First-principles data

| Formula | Space group | Case | Functional | Largest lasting moment of a d shell in the paramagnet [μB] | Largest instantaneous moment of a d shell [μB] |
|---|---|---|---|---|---|
| monoclinic SnHf3S8 | P2/m, monoclinic | Nb replacing Hf (site 1 of 2), 1 in 6 | PBEsol+DMFT | 0.258 | 1.636 |